With PBEsol, we obtain for Cs2Pb2Cl3Br3 in No. 25 an effective mass of electrons of 0.32 m₀.
Calculations on InCu3O2 in No. 51 with r2SCAN yield a volume per atom of 16 Å3/atom.
With PBE0@PBE, we obtain for LiC in Immm (-2.25% biaxial strain in the (100) plane, other dimensions held) a calculated band gap of 5.4 eV.
With PET-OMat-S (machine-learned potential), we obtain for MnFeCo3Ni3 in P4mm a Voigt–Reuss–Hill shear modulus of 79.47 GPa, a Young's modulus E in the Hill approximation of 205.6 GPa, a single-crystal elastic constant C11 of 220.8 GPa, a single-crystal elastic constant C12 of 148.6 GPa, a single-crystal elastic constant C13 of 134.0 GPa and a single-crystal elastic constant C33 of 220.0 GPa.
Calculations on ordered ScTe0.5Se0.5 in No. 156 with PBE+D3(BJ) yield a volume per atom of 24 Å3/atom.
Calculations on MnTi2S2Se2 in No. 12 with SevenNet-0 (machine-learned potential) (remark: without LO-TO splitting) yield a highest optical phonon frequency at Γ of 281 1/cm.
Calculations on LiSr2CBr in No. 123 with PBE yield an average DOS within approximately ±0.2 eV of the Fermi level of 0.229 states/eV per atom.
With PET-OMat-S (machine-learned potential), we obtain for ordered Ge0.2Si0.8C in No. 160 a volume per atom of 11 Å3/atom.
Calculations on a sheet of BN with PBE yield a lowest ω_opt(Γ) (< 0 if imaginary) of 802.0 1/cm.
Calculations on LiMg2Ag in No. 225 (+0.75% uniaxial strain along [111]) with MACE-MPA-0 (machine-learned potential) yield an E_strain of 0.276 meV atom⁻¹ and an axial stress under uniaxial loading (tensile positive) of 0.629 GPa.
Calculations on cubic perovskite calcium metastannate with GW (G0W0@PBE) yield a calculated E_g (direct) of 4.582 eV.
Calculations on CrMnO4 in No. 65 (-2.25% uniaxial strain along [100]) with r2SCAN yield an average DOS within approximately ±0.2 eV of the Fermi level of 0.204 states/eV per atom, a spin polarization ratio near the Fermi energy of -96.32 % and a maximum spin magnetic moment on a single atom of 2.618 μB.
Calculations on Pb8S7Se in P2/m (+0.75% biaxial strain in the (001) plane) with HSE06 yield a calculated band gap of 0.8 eV.
Calculations on Rb2PdF6 in No. 225 (-1% biaxial strain in the (001) plane) with PBEsol yield a calculated band gap of 2.2 eV.
With PBE, we obtain for nickel thioindate thiospinel (-2.25% uniaxial strain along [111]) an average DOS within approximately ±0.4 eV of the Fermi level of 0.627 states/eV per atom, a spin polarization ratio near the Fermi energy of -31.73 % and a maximum spin magnetic moment on a single atom of 0.857 μB.
Calculations on D022 titanium trialuminide with PBEsol yield a ΔH_f of -0.4 eV/atom. Measurements on it find a formation enthalpy of -35 kcal/mol (298 K).
With LDA, we obtain for Re2S3Te in Pmn21 (remark: doubtful: it includes the strain energy of another functional's geometry) a ΔH_f of -0.3 eV/atom.
Calculations on hexagonal barium vanadium trisulfide in No. 194 with r2SCAN yield an average DOS within approximately ±0.2 eV of the Fermi level of 0.454 states/eV per atom, a spin polarization ratio near the Fermi energy of 90.64 % and a maximum spin magnetic moment on a single atom of 1.129 μB.
Calculations on WMoCo6 in P-6m2 (-2% uniaxial strain along [11-20]) with PBE yield a volume per atom of 11 Å3/atom.
With PBE, we obtain for α-titanium in No. 194 (+1.6% biaxial strain in the (0001) plane) an average DOS within approximately ±0.2 eV of the Fermi level of 1.094 states/eV per atom, an E_strain of 3.513 meV atom⁻¹ and a ⟨σ_∥⟩ (tension positive) of 3.080 GPa.
Calculations on H2SeO3 in No. 1 (at 6 GPa) with GW (G0W0@PBEsol) yield a calculated E_g (direct) of 6.693 eV.
Calculations on Mg2ZnO3 in No. 139 (+0.8% biaxial strain in the (001) plane) with PBEsol yield an effective mass of electrons of 0.28 m₀.
Calculations on In6P3As2Sb in No. 156 (-1% biaxial strain in the (0001) plane) with PBEsol yield a lattice parameter a of 4.237 Å, a unit cell dimension c of 21.17 Å, a calculated density of 5.314 g/cm³, a ⟨d_NN⟩ of 2.579 Å, a shortest P nearest-neighbour distance of 2.530 Å and a longest P–X distance (X = first-shell neighbor) of 2.576 Å.
Calculations on HfWSi4 in F222 with PET-MAD-S 1.6 (machine-learned potential) yield a Voigt–Reuss–Hill shear modulus of 113.9 GPa and a Young's modulus E in the Hill approximation of 275.1 GPa.